{"formula": "B2 CoAl", "sg": "#221", "case": "As-for-Co substitution (AsCo), on 1 of 16 sublattice sites", "xc": "SG4", "density of states within about 0.4 eV of the Fermi level [states/eV per atom]": 0.544}
{"formula": "orthorhombic ScIn2S4", "sg": "#74", "case": "Al-for-In substitution (AlIn) (4-fold site), on 1 of 8 sublattice sites", "xc": "BEEF-vdW", "density of states within about 0.4 eV of the Fermi level [states/eV per atom]": 0.326}
{"formula": "tetragonal ZrPd14Sn", "sg": "#123", "case": "neutral vacancy on the Pd sublattice (VPd) (site 3 of 5), periodic cell with 32 atoms", "xc": "r²SCAN", "density of states within about 0.4 eV of the Fermi level [states/eV per atom]": 0.927}
{"formula": "orthorhombic La4P3F", "sg": "#65", "case": "O-for-P substitution (OP) (site 1 of 2), on 1 of 12 sublattice sites", "xc": "optPBE-vdW", "density of states within about 0.4 eV of the Fermi level [states/eV per atom]": 0.472}
{"formula": "Zr4GaAl", "sg": "P4/mcc", "case": "Zn substituting for Ga, 1 in 4", "xc": "GGA-PBEsol", "density of states within about 0.4 eV of the Fermi level [states/eV per atom]": 1.170}
{"formula": "tetragonal RhPd2Cu9", "sg": "#123", "case": "neutral vacancy on the Cu sublattice (VCu) (site 3 of 4), periodic cell with 48 atoms", "xc": "GGA-PBEsol", "density of states within about 0.4 eV of the Fermi level [states/eV per atom]": 0.612}
{"formula": "trigonal Y6RuIn2", "sg": "#157", "case": "Ge-for-In substitution (GeIn), on 1 of 6 sublattice sites", "xc": "BLYP", "density of states within about 0.4 eV of the Fermi level [states/eV per atom]": 1.103}
{"formula": "orthorhombic TaNbW14", "sg": "#65", "case": "neutral vacancy on the W sublattice (VW) (site 3 of 6), periodic cell with 32 atoms", "xc": "HSE", "density of states within about 0.4 eV of the Fermi level [states/eV per atom]": 0.379}
{"formula": "hexagonal Ni3C", "sg": "#182", "case": "Cu-for-Ni substitution (CuNi), on 1 of 18 sublattice sites", "xc": "HSE", "density of states within about 0.4 eV of the Fermi level [states/eV per atom]": 0.375}
{"formula": "ScRhCuSi2", "sg": "I-4m2", "case": "neutral Cu-on-Rh antisite, 25-atom cell", "xc": "r²SCAN", "density of states within about 0.4 eV of the Fermi level [states/eV per atom]": 0.475}
{"formula": "tetragonal Nb2Te", "sg": "#129", "case": "neutral interstitial H (H_i), periodic cell with 24 atoms", "xc": "r²SCAN+D3(BJ)", "density of states within about 0.4 eV of the Fermi level [states/eV per atom]": 0.610}
{"formula": "tetragonal Cu9Zn2Ge", "sg": "#123", "case": "Cd-for-Zn substitution (CdZn), on 1 of 8 sublattice sites", "xc": "LDA", "density of states within about 0.4 eV of the Fermi level [states/eV per atom]": 0.286}
{"formula": "orthorhombic Mn2Ni5Ge", "sg": "#55", "case": "neutral Ni-on-Ge antisite (NiGe), periodic cell with 32 atoms", "xc": "BEEF-vdW", "density of states within about 0.4 eV of the Fermi level [states/eV per atom]": 0.651, "spin polarisation near the Fermi level [%]": 8.44, "net spin moment of the cell [μB]": 36.94, "largest spin moment on one atom [μB]": 3.382}
{"formula": "ScIrNiIn", "sg": "F-43m", "xc": "GGA-PBEsol", "density of states within about 0.4 eV of the Fermi level [states/eV per atom]": 0.583}
{"formula": "orthorhombic Pt5Al3", "sg": "#55", "case": "Ag-for-Pt substitution (AgPt) (next to 5 Al and 7 Pt), on 1 of 20 sublattice sites", "xc": "GGA-PBEsol", "density of states within about 0.4 eV of the Fermi level [states/eV per atom]": 0.308}
{"formula": "trigonal HfV8Mo3", "sg": "#156", "xc": "TM", "density of states within about 0.4 eV of the Fermi level [states/eV per atom]": 0.811}